- CrB3C (space group No. 31): r2SCAN bulk modulus B 286 GPa
- lead fluoride sulfate (Pb2(SO4)F2) (space group No. 15): PBE calculated density 6.67 g/cm3, energy relative to the most stable decomposition products 6 meV per atom, E_coh 4.39 eV atom⁻¹ [measured: density = 6.96 g/cm³ (grandreefite, single crystal, calculated from X-ray cell)]
- LuYTa2O8 (space group C2): HSE06 calculated lowest direct bandgap 5.86 eV
- MnNiS2 (space group No. 166): r2SCAN average volume per atom 16.2 Å³/atom
- WPb2O5 (space group No. 12): r2SCAN calculated density 7.98 g/cm3, energy relative to the most stable decomposition products 3 meV per atom, E_coh 5.35 eV atom⁻¹
- CrSO5H (space group No. 9): PBE largest atom-resolved magnetic moment 2.33 μ_B, magnetization 0.00 T, lowest energy among non-FM spin configurations, referenced to FM -18 meV per magnetic atom
- SnPtTe (space group No. 29): r2SCAN enthalpy of formation -0.56 eV atom⁻¹
- Cu2KF5 (space group No. 15): r2SCAN maximum altermagnetic splitting ΔE_max 0.23 eV, average AM spin splitting 0.045 eV, stabilization energy of the best altermagnetic state over the best non-altermagnetic state 5.1 meV per magnetic atom
- NaNiPO4·H2O (space group Pmn21): r²SCAN+U+rVV10 net spin moment 0.00 Bohr magnetons per atom
- Ta4O5 (space group No. 65): r2SCAN calculated density 12.15 g/cm3, energy relative to the most stable decomposition products 47 meV per atom, E_coh 7.45 eV atom⁻¹, D(E_F) 0.23 per eV per atom
- Os5MoSi4 (space group No. 123), temperature: 1200: PET-MAD, by classical dynamics at 300 K coefficient of linear thermal expansion (CLTE) at room temperature from MD simulations using a universal machine-learning potential 8.6 10⁻⁶/K
- CdBaO2 (space group No. 152): r²SCANh net spin moment 0.00 Bohr magnetons per atom
- Ni7O8 (space group No. 225): PBE+U average volume per atom 10.0 Å³/atom
- Ti5Al8 (space group C2/m): r2SCAN enthalpy of formation -0.37 eV atom⁻¹
- AlNiNa2F7 (space group No. 74): r²SCAN+U largest atom-resolved magnetic moment 1.75 μ_B, magnetization 0.00 T, lowest energy among non-FM spin configurations, referenced to FM -4 meV per magnetic atom [measured: saturation moment per atom = 0.0136 μB (spontaneous moment, extrapolated to 0 K, magnetisation); AlNiNa2F7 (phase not stated): ordered moment = 1.1 μB (for Ni, 4.2 K, neutron diffraction)]
- SRO (SrRuO3) (space group No. 74): r2SCAN calculated density 6.48 g/cm3, energy relative to the most stable decomposition products -16 meV per atom, E_coh 5.37 eV atom⁻¹, D(E_F) 0.22 per eV per atom [measured: SrRuO3 (orthorhombic, Pnma): density = 6.484 g/cm³]